First-principles data

Crystal, Space group, Theory, Elastic-constant Debye temperature TD [K]
In3Au2Sb2P3, "Cm, No. 8", MACE-MPA-0 (machine-learned potential), 180.8
RuPb2, I4/mcm, HSE06, 221.4
Mo3GaB3, Imm2, SevenNet-0 (machine-learned potential), 382.6
Ag-Cu-Al compound Ag2Cu7Al3, "Imm2, No. 44", PBEsol, 318.9
BaSrTiRuO6, "F-43m, No. 216", SevenNet-0 (machine-learned potential), 489.0
NbVW2Si2C6, "Cm, No. 8", PET-OMAD-S (machine-learned potential), 402.4
KAg3ZrSeS3, R3m, r2SCAN, 176.3
La6As2S, C2/m, r2SCAN, 201.6